Calculations on a neutral indium-on-lanthanum antisite in Al<sub>4</sub>InZn<sub>3</sub>La<sub>2</sub> (space group P-4m2) (30-atom cell, from the pure elements) with HSE06 (remark: doubtful: it includes the strain energy of another functional's geometry) yield an E<sub>f</sub> of 3.70 eV.
With PET-OMat-S (machine-learned potential), we obtain for the neutral hydrogen interstitial in VTi<sub>3</sub>HfN<sub>5</sub> (space group Cm) (30-atom cell, from the pure elements) an E<sub>f</sub> of 2.00 eV.
Calculations on a neutral indium-on-zinc antisite in In<sub>3</sub>Zn<sub>2</sub> (space group P6<sub>3</sub>/mmc) (30-atom cell, Zn-rich) with SevenNet-0 (machine-learned potential) yield an E<sub>f</sub> of 0.04 eV.
Calculations on a neutral tin-site vacancy in SnYMg<sub>2</sub>N (space group P4/mmm) (30-atom cell, from the pure elements) with PBEsol yield an E<sub>f</sub> of 3.18 eV.
Calculations on a neutral aluminum-on-titanium antisite (6-fold site) in Al<sub>2</sub>Ta<sub>2</sub>Ti<sub>3</sub>C<sub>3</sub> (space group R-3m) (40-atom cell, from the pure elements) with HSE06 (remark: doubtful: it includes the strain energy of another functional's geometry) yield an E<sub>f</sub> of 3.00 eV.
With r2SCAN+D3(BJ), we obtain for a neutral Se interstitial in Pt2SSe2Te (space group Pm) (24-atom cell, from the pure elements) an E<sub>f</sub> of 2.21 eV.
With PBEsol, we obtain for a neutral iron-site vacancy (next to 4 Fe and 8 Pd) in Pd<sub>5</sub>Fe<sub>3</sub> (space group Cmmm) (32-atom cell, Pd-rich) an E<sub>f</sub> of 1.22 eV.
With PBEsol, we obtain for a neutral zirconium-site vacancy (12-fold site) in AgPdZr<sub>4</sub> (space group P4/mmm) (24-atom cell, from the pure elements) an E<sub>f</sub> of 2.91 eV.
Calculations on a neutral fluorine-site vacancy (1-fold site) in TiAg<sub>2</sub>BaF<sub>8</sub> (space group P2/m) (36-atom cell, from the pure elements) with r2SCAN+rVV10 yield an E<sub>f</sub> of 4.63 eV.
With LDA, we obtain for a neutral F interstitial in Sn3Si5 (space group Pmm2) (32-atom cell, Si-rich) (remark: doubtful: it includes the strain energy of another functional's geometry) an E<sub>f</sub> of -2.64 eV.
Calculations on a neutral Sb interstitial in Ga6AlAs6Sb (space group R3m) (42-atom cell, from the pure elements) with PBEsol yield an E<sub>f</sub> of 3.20 eV.
With PBEsol, we obtain for a neutral P-on-Ga antisite (next to 3 As and 1 P) in Ga2Al5PAs6 (space group Cm) (28-atom cell, from the pure elements) an E<sub>f</sub> of 2.32 eV.